DFT results

compound & theory & remark & result \\
\hline
Immm Na2PtO2(001) on P4mm BaTiO3(110) & r2SCAN+rVV10 with HSE06 band edges & - & valence band offset of Na2PtO2 with respect to BaTiO3 1.97 eV; conduction band offset of Na2PtO2 with respect to BaTiO3 1.87 eV \\
trirutile Bi2MgO6(110)/cubic SrTiO3(110) & r2SCAN+rVV10 with HSE06 band edges & - & valence band offset of Bi2MgO6 with respect to SrTiO3 -0.488 eV; conduction band offset of Bi2MgO6 with respect to SrTiO3 -2.75 eV \\
orthorhombic Sr2Ta2O7(010)/cubic ZnSe(110) & r2SCAN+rVV10 with HSE06 band edges & - & valence band offset of Sr2Ta2O7 with respect to ZnSe -2.70 eV; conduction band offset of Sr2Ta2O7 with respect to ZnSe -0.682 eV \\
orthorhombic antiperovskite Ba3GeO(010)/monoclinic BiVO4(010) & r2SCAN+rVV10 with HSE06 band edges & - & valence band offset of Ba3GeO with respect to BiVO4 2.87 eV; conduction band offset of Ba3GeO with respect to BiVO4 0.311 eV \\
anti-Ruddlesden-Popper Ca4P2O(001)/hexagonal MoS2(0001) & r2SCAN+rVV10 with HSE06 band edges & - & valence band offset of Ca4P2O with respect to MoS2 0.487 eV; conduction band offset of Ca4P2O with respect to MoS2 1.08 eV \\
cubic MnSe(100)/M'-GdTaO4(001) & r2SCAN+rVV10 with HSE06 band edges & 4f levels left out & valence band offset of MnSe with respect to GdTaO4 3.64 eV; conduction band offset of MnSe with respect to GdTaO4 0.231 eV \\
R-3m Ba3P2O8(0001) on Amm2 BaTiO3(100) & r2SCAN+rVV10 with HSE06 band edges & - & valence band offset of Ba3P2O8 with respect to BaTiO3 -0.698 eV; conduction band offset of Ba3P2O8 with respect to BaTiO3 2.85 eV \\
rhombohedral ZnPtF6(12-32)/hexagonal BN(0001) & r2SCAN+rVV10 with HSE06 band edges & - & valence band offset of ZnPtF6 with respect to BN -2.84 eV; conduction band offset of ZnPtF6 with respect to BN -4.09 eV \\